DFT results

Calculations on the rutile-type IrO$_2$(001) surface (4.7 Å film) with DFT-LDA yield a work function of 4.61 eV.
Calculations on Ge substituting for Al in a sheet of AlPN2 (12.5% Ge) with DFT (PBE) (remark: doubtful) yield a work function of 4.02 eV.
With DFT (PBE), we obtain for rock-salt CaO [Fm-3m] a calculated band gap of 3.67 eV. In the lab, it shows a band gap of 6.9 eV (direct, from optical data).
Calculations on neutral interstitial B in delta-Pd$_2$Al$_3$ (30-atom cell) with r2SCAN meta-GGA yield a density of states within about 0.4 eV of the Fermi level of 0.244 states/eV per atom.